First-principles data

r2SCAN+U+rVV10 run on Fe(CF3SO3)2·6H2O (space group P-1, No. 2) finished: formation energy from the elements = -1.34 eV/atom
r2SCAN run on CuAg3F8 (space group C222, No. 21) finished: formation energy from the elements = -1.38 eV/atom
r2SCAN+U run on V4YbO8 (space group P2_1/c, No. 14) finished: formation energy from the elements = -2.75 eV/atom
r2SCAN run on CuPdMn2N (space group P4/mmm, No. 123) finished: formation energy from the elements = -0.38 eV/atom
r2SCAN run on KTlUO4 (space group I4mm) finished: formation energy from the elements = -2.56 eV/atom
r2SCAN run on GaInYLa (space group F-43m, No. 216) finished: formation energy from the elements = -0.60 eV/atom
r2SCAN+U run on PaCoBa2O6 (space group Fm-3m, No. 225) finished: formation energy from the elements = -3.02 eV/atom
r2SCAN run on CoMn2V3 (space group P4/mmm, No. 123) finished: formation energy from the elements = -0.15 eV/atom